Computed values

* Ag$_2$CdSnSeS$_3$ in Cm, nitrogen dopant on a selenium site ($\mathrm{N_{Se}}$), optimal growth conditions for forming the defect: r2SCAN+rVV10 with HSE06 band edges defect formation enthalpy with the Fermi energy at midgap 3.60 eV